compound  space group  system  method  remark  result
β-Si3N4  P63/m  Si on N's site next to a vacancy of N, charge +1, spin 1/2, on the N site with 3 Si at a mean 1.73 Å and the N site with 3 Si at a mean 1.74 Å, about C1 symmetry, nucleus: Si with 2 N at 1.79 to 1.82 Å and 1 Si at 2.22 Å, 2.62 Å from the atom with the most spin  PBEsol on HSE06 geometries  the isotropic part lacks core polarization  ²⁹Si Fermi contact term 21.8 MHz; silicon-29 dipolar hyperfine coupling constant (A∥ − A<sub>iso</sub>)/2 -10.6 MHz
thermal ALD of Ni2Si on Ni-terminated δ-Ni2Si(100) (axes b < a < c) from Ni(tmeda)Cl2, then Si2Cl6, then H2  -  doses: 10 Pa for 2 s then 100 Pa for 10 s then 100 Pa for 10 s, with 5 s purges, tmeda: tetramethylethylenediamine  a mean-field microkinetic model on optB88-vdW//rev-vdW-DF2 (worse than guessing on published processes)  this model missed its lab check; growth from the precursor alone may be false; the model has no sink for the precursor's carbon, so any that stays limits growth; self-limited growth; the amount may depend on the film's assumed reach  net Ni GPC at 200 °C 4.9 atoms/nm²; net Si GPC at 200 °C 2.2 atoms/nm²; net Ni GPC at 300 °C 23 atoms/nm²; net Si GPC at 300 °C 12 atoms/nm²; net Ni GPC at 400 °C 24 atoms/nm²; net Si GPC at 400 °C 12 atoms/nm²
monoclinic HfO2  P21/c  In on Hf's site, charge 0, spin 1/2, about C1 symmetry, nucleus: Hf with 7 O at 2.07 to 2.18 Å, 2.07 Å from the atom with the most spin  r2SCAN on HSE06 geometries  a lower, rearranged state exists  Voronoi spin population of the atom -0.016 electrons
the fcc Ir(111) / Mo-terminated A15 Mo3Si(001) junction  -  listed from the bottom up, matched at 15:4 surface cells, strained by up to 1.1%, each crystal's close-packed rows turned from the last one's by 14°  LAK + Landauer transport  the same calculation in r2SCAN missed its lab check on sharp joins of pure metals; an idealized interface; may not be converged  RA product 1.49 fΩ m²; mean electron reflectance for upward incidence from the lower Ir 77.4 %; average reflection probability of electrons arriving from the overlying Mo<sub>3</sub>Si 48.4 %; area-normalized Landauer conductance 0.4222 ×10¹⁵ S/m²
parallel-plate capacitor of wurtzite-type Al<sub>0.67</sub>Sc<sub>0.33</sub>N(0001) with both Al(111) plates grounded  -  8 cation planes thick, ordered alloy with zigzag chains of the rarer cation, fcc Al strained to fit the film, abrupt single-domain model, with 1/3 N removed and 1/3 O added for each outermost cation at its top interface, polarized toward the top interface  RPBE on r2SCAN+rVV10 geometries  not checked against measurements; an electrode reconstructed  out-of-plane internal field E<sub>int</sub> in the film (positive if parallel to the polarization) -2.6 MV/cm
substitutional N at the O site in low-density amorphous InGaZnO<sub>4</sub> (ρ = 5.24 g/cm³)  -  at an O site originally bonded to Ga at 1.86 Å, Ga at 1.90 Å, Zn at 2.03 Å, Zn at 2.27 Å  r2SCAN  a learned potential made the glass; not checked against measurements, and a related check on crystals missed; one site in one model; includes a lasting rearrangement of the glass  (1+/1-) charge transition level above the VBM 0.12 eV
gas-phase dissociative electron attachment e⁻ + Al(vinyl)2 → Al(vinyl) + C2H3⁻  -  -  ωB97M-V//ωB97X-D3(BJ)  not checked against measurements  0 K thermochemical limit for the reaction 1.40 eV
HfO<sub>2</sub> in the tetragonal P42/nmc phase with 6.25% carbon substitution on the cation sublattice  -  stress-free, one quasi-random Hf30C2O64 cell  r2SCAN  the same calculation in r2SCAN+rVV10 missed its lab check; the tetragonal cell is distorted, and is tetragonal only on average  energy above the polar orthorhombic phase (Pca2_1) 23.8 meV per formula unit
Si0.5Ge0.5(100)-(2×1), with one Cl on each dimer atom  -  etch step (*Ge)(*Si)(*SiCl)GeCl + HCl(g) → (*Ge)(*SiCl)GeCl2 + *SiH (HCl breaking the Ge-Si back bond), at the Ge that starts bonded to Cl at 2.16, Si at 2.41, Si at 2.47 and Ge at 2.44 Å, whose 2.41 Å bond breaks, 1.22 nm² cell  HSE06-D3(BJ)//r2SCAN+rVV10  r2SCAN+rVV10 missed its lab check on barriers; a higher saddle may lie on the way; a lower path may exist; one random arrangement of the alloy; other bonds change too  activation barrier relative to the adsorbed reactants 1.99 eV; transition-state energy minus the sum of the isolated reactant energies 1.82 eV; overall activation energy (maximum energy increase from any state to any subsequent state) 1.99 eV
the gas-phase reaction HfCpCl3 + Si(OOH)(OSiH3)3 → Hf(OOSi(OSiH3)3)Cl3 + CpH  -  second reactant: a molecular model of a hydroperoxide; surface modeled: silica  ωB97X-D3(BJ)  the new group bends back onto the metal, which a surface may not allow  r_Hf–O (new bond in product 1) 2.04 Å; Mayer bond order of the new Hf-O bond in the first product 0.79; first product's Hirshfeld charge on hafnium 0.63 e
m-phase ZrO<sub>2</sub> (P21/c) containing scandium at 6.25% and niobium at 6.25% of all cations  -  stress-free, one quasi-random Zr28Sc2Nb2O64 cell  HSE06 on r2SCAN+rVV10 geometries  not checked against measurements  energy above the polar orthorhombic phase (Pca2_1) -61.3 meV per formula unit
otherwise clean Si0.75Ge0.25(001)-2×1, strained to the lattice of Si (−1.0%)  -  reaction H* + H* → H2(g) (recombinative desorption) at neighbouring atoms of two dimers in one row (Ge-H and Ge-H), 2.36 nm² cell  transition-state theory on rev-vdW-DF2//r2SCAN+rVV10  r2SCAN+rVV10 missed its lab check on barriers; one random arrangement of the alloy  log10 of k in 1/s for the activated step at a temperature of 400 °C 4.8; log10 of k in 1/s for the activated step at a temperature of 600 °C 6.8; log10 of k in 1/s for the activated step at a temperature of 800 °C 8.0; log10 of k in 1/s for the activated step at a temperature of 1000 °C 8.9
transition structure for the gas-phase addition of HfI<sub>4</sub> to the OSiH<sub>2</sub>OSiH<sub>2</sub>OSiH<sub>2</sub> ring to form Hf(OSiH<sub>2</sub>OSiH<sub>2</sub>OSiH<sub>2</sub>I)I<sub>3</sub>  -  singlet path; second reactant: a molecular model of a siloxane ring of three Si; surface modeled: silica  ωB97X-D3(BJ)  -  Hf-I distance (breaking bond) 2.79 Å; Hf-I Mayer bond order (breaking bond) 0.69; Si-O distance (breaking bond) 1.94 Å; Si-O Mayer bond order (breaking bond) 0.57; Hf-O distance (forming bond) 2.12 Å; Mayer bond index for the forming Hf-O bond 0.55
Si-Si bond cleavage in Si(SiH<sub>3</sub>)<sub>3</sub>-SiH<sub>3</sub> (a cluster model of silicon) by F⁻ in aqueous solution  -  3 further explicit waters, etchant at 1 mol/L, direct path with no adduct  ωB97M-V/SMD//B3LYP-D4  this method missed its lab check  G(reactant complex) − G(separated reactants) at 25 °C 33.8 kJ/mol; TS1 Gibbs energy minus the sum of the isolated reactant Gibbs energies (Si-F formation, Si-Si scission, T = 25 °C) 128.7 kJ/mol; G(intermediate) − G(separated reactants) at 25 °C (bond broken, new group on the center) 115.6 kJ/mol; ΔG(TS2, Si–O formation + H transfer) vs. separated reactants at 25 °C 124.1 kJ/mol; Gibbs energy ΔG of the post-reactive complex relative to the reactants at infinite separation (25 °C) 1.8 kJ/mol
pair of neutral O and Cr atoms in vacuum  -  lowest electronic state found, head-on collision, by centre-of-mass energy  scalar-relativistic ωB97M-V  not checked against measurements  distance of closest approach at 1000 eV 0.3687 Å; distance of closest approach at 3000 eV 0.2284 Å
aluminum antimonide (AlSb)  F-43m  intrinsic SF on (111), under 3% compressive strain along the plane's normal, counting the work against that constant stress, repeated every 48 Å  HSE06 on r2SCAN geometries  not checked against measurements; a shift away from the gap comes only from the repetition  calculated BGN 0.057 eV; valence band maximum relative to that of the perfect crystal -0.006 eV; ΔE<sub>c</sub> relative to the perfect crystal (positive = higher in energy) -0.063 eV